DFT results

A vacancy of S in 2H-MoS2 (P63/mmc) (2H polytype, at the measured lattice, charge 0, atom: S with 3 Mo at 2.36 Å, 3.2 Å from the defect) was studied in HSE06 ΔSCF on r2SCAN geometries (remark: such values missed their lab check, which had only other elements), where its S 2p core-level shift relative to the perfect crystal equals -0.04 eV.
The S_O–As_Si pair in low quartz (SiO2) (charge -1, atom: S with 1 Si at 2.08 Å and 1 As at 2.28 Å, part of the defect) was studied in HSE06 ΔSCF on r2SCAN geometries (remark: such values missed their lab check, which had only other elements), where its ΔE_B(S 2p) relative to S_O (q = 0) equals -1.50 eV.
The Te_Si–S_Si pair in diamond cubic Si (Fd-3m, #227) (charge +2, atom: S with 3 Si at 2.28 to 2.29 Å, part of the defect) was studied in HSE06 ΔSCF on r2SCAN geometries (remark: such values missed their lab check, which had only other elements; one k-point can split like atoms by about 0.3 eV; less sure, as charge may have moved towards the hole), where its ΔE_B(S 2p) relative to S_Si (q = 0) equals 0.48 eV.
Within PBEsol ΔSCF on r2SCAN geometries, the H_i–S_O pair in wurtzite ZnO (P6_3mc, #186) (charge +1, atom: S with 4 Zn at 2.22 to 2.31 Å, part of the defect) (remark: such values missed their lab check, which had only other elements) is found to have a ΔE_B(S 2p) relative to S_O (q = 0) of 0.67 eV.
The H_i–N_S pair in 2H-WS2 (P6_3/mmc, #194) (2H polytype, at the measured lattice, charge 0, atom: S with 3 W at 2.40 to 2.42 Å, 3.1 Å from the defect) was studied in PBEsol ΔSCF on r2SCAN geometries (remark: such values missed their lab check, which had only other elements), where its S 2p core-level shift relative to the perfect crystal equals -0.04 eV.